First-principles data

missing oxygen atom in an amorphous InGaZnO4 network quenched at 270 K/ps, S5 (168-atom structural model)
functional: HISS
remark: a learned potential made the glass; not checked against measurements; corrected for the glass's own relaxation
transition level below conduction band (+2/0, between each charge's most stable site): 0.61 eV

interstitial O in amorphous Ga-Zn-O with an Ga/Zn atomic ratio of 2/1, site of a peroxide dumbbell at defect charge 0, one O lying 1.90 Å from Ga and 2.15 and 2.31 Å from two Zn, its partner 2.01 and 2.04 Å from two Zn
functional: DFT-r2SCAN
remark: a learned potential made the glass; not checked against measurements, and a related check on crystals missed; the RPA puts such levels lower in energy; one site in one model
transition level below conduction band (0/-2): 1.38 eV

Co_ad on free-standing ML h-BN
functional: rev-vdW-DF2
remark: the conduction band edge is a weakly bound state; such values missed their lab check
transition level below conduction band (+1/0): 3.36 eV
transition level below conduction band (0/-1): 0.51 eV

a-InGaZnO (In:Ga:Zn = 5:1:6) with one O atom replaced by F, site: O, original bonds: O–Zn 1.90 Å, O–Zn 1.93 Å, O–In 2.09 Å
functional: DD-PBE0
remark: a learned potential made the glass; not checked against measurements; one site in one model; the ion has left its site, so it's more like an interstitial near a neutral vacancy; includes a lasting rearrangement of the glass
transition level below conduction band (+1/-1): -0.68 eV

amorphous indium gallium oxide (1:5 In:Ga) with one O replaced by F, at the oxygen site whose three bonds to gallium measured 1.84, 1.84 and 1.92 Å before defect formation
functional: HISS
remark: a learned potential made the glass; not checked against measurements; one site in one model
transition level below conduction band (+1/-1): 0.08 eV

amorphous indium zinc oxide (2:1 In:Zn) with one O replaced by N, at the oxygen site whose three bonds to indium measured 2.05, 2.11 and 2.13 Å before defect formation
functional: HISS
remark: a learned potential made the glass; not checked against measurements, and a related check on crystals missed; a single hole may be bound too weakly; one site in one model
transition level below conduction band (+1/0): 1.38 eV
transition level below conduction band (0/-1): 0.58 eV
transition level above valence band (+1/0): 1.45 eV
transition level above valence band (0/-1): 2.25 eV

V_O defect in amorphous In-Ga-Zn oxide, In/Ga/Zn = 5/1/3, S1 (168-atom structural model)
functional: DFT-r2SCAN
remark: a learned potential made the glass; not checked against measurements; the RPA puts such levels lower in energy; corrected for the glass's own relaxation; the neutral vacancy may ionise in a larger cell
transition level below conduction band (+2/0, between each charge's most stable site): -0.59 eV

amorphous indium gallium oxide (1:1 In:Ga) with one O replaced by F, parent site O, CN = 3: Ga (1.83 Å), In (2.11 Å), In (2.16 Å)
functional: DFT-HSE06
remark: a learned potential made the glass; not checked against measurements; one site in one model; includes a lasting rearrangement of the glass
transition level below conduction band (+1/-1): -0.52 eV

a-InGaZnO (In:Ga:Zn = 1:4:1) with one O atom replaced by F, at the oxygen site whose three bonds to gallium measured 1.90, 1.90 and 1.92 Å before defect formation
functional: DFT-HSE06
remark: a learned potential made the glass; not checked against measurements; one site in one model; may include the glass's own relaxation; includes a lasting rearrangement of the glass
transition level below conduction band (+1/-1): -0.15 eV

a-Ga2O3:O_i, where at net charge 0 the defect is a peroxide dumbbell, its two O ends bound to Ga at 1.95/1.97 Å and 1.91/2.03 Å respectively
functional: DD-PBE0
remark: a learned potential made the glass; not checked against measurements, and a related check on crystals missed; one site in one model
transition level below conduction band (0/-2): 2.11 eV
transition level above valence band (0/-2): 2.77 eV

interstitial O in amorphous In-Ga-O with an In/Ga atomic ratio of 1/2, where at net charge 0 the defect is a peroxide dumbbell, its two O ends bound to Ga at 1.90/2.05 Å and 1.97/2.01 Å respectively
functional: DFT-r2SCAN
remark: a learned potential made the glass; not checked against measurements, and a related check on crystals missed; a single hole may be bound too weakly; one site in one model
transition level below conduction band (-1/-2): 1.35 eV
transition level above valence band (-1/-2): 0.64 eV

interstitial O in amorphous In-Ga-O with an In/Ga atomic ratio of 2/1, site whose q = 0 relaxed structure is a peroxide, In–O distances 2.12 and 2.19 Å to one O and 2.22, 2.25 and 2.35 Å to its partner
functional: DD-PBE0
remark: a learned potential made the glass; not checked against measurements, and a related check on crystals missed; a single hole may be bound too weakly; one site in one model
transition level below conduction band (0/-1): 0.37 eV
transition level below conduction band (-1/-2): 1.80 eV
transition level above valence band (0/-1): 2.94 eV
transition level above valence band (-1/-2): 1.51 eV

interstitial O in a non-crystalline In-Ga-Zn mixed oxide (In:Ga:Zn = 1:3:2 by moles of metal), peroxo site, q = 0 geometry: d(O–Ga) = 1.92 Å, d(O–Zn) = 2.12 Å, d(O′–Ga) = 1.89 Å, d(O′–Zn) = 2.00 Å
functional: HSE06 (relaxed in HSE06)
remark: a learned potential made the glass; not checked against measurements, and a related check on crystals missed; the RPA puts such levels lower in energy; one site in one model
transition level below conduction band (0/-2): 1.11 eV

a-InGaZnO (In:Ga:Zn = 3:1:2) with one O atom replaced by F, oxygen site, original nearest neighbors: Ga 1.95 Å, In 2.08 Å, In 2.19 Å, In 2.27 Å
functional: DFT-HSE06
remark: a learned potential made the glass; not checked against measurements; one site in one model
transition level below conduction band (+1/-1): -0.23 eV

interstitial O in amorphous In-Ga-Zn oxide (In:Ga:Zn = 4:2:3), at a site where it rests at charge 0 as a peroxide ion, with O bonded to In at 2.12 Å, In at 2.20 Å, In at 2.55 Å, and O bonded to Zn at 1.94 Å, In at 2.18 Å, Ga at 2.23 Å
functional: DD-PBE0
remark: a learned potential made the glass; not checked against measurements, and a related check on crystals missed; a single hole may be bound too weakly; one site in one model; includes a lasting rearrangement of the glass
transition level below conduction band (0/-1): 0.74 eV
transition level below conduction band (-1/-2): 1.64 eV
transition level above valence band (0/-1): 2.48 eV
transition level above valence band (-1/-2): 1.58 eV

N on O's site in amorphous In-Ga-Zn oxide (In:Ga:Zn = 2:3:1), at an O site originally bonded to Ga at 1.83 Å, In at 2.01 Å, In at 2.33 Å
functional: DFT-r2SCAN
remark: a learned potential made the glass; not checked against measurements, and a related check on crystals missed; the RPA puts such levels lower in energy; one site in one model
transition level below conduction band (+1/-1): 0.96 eV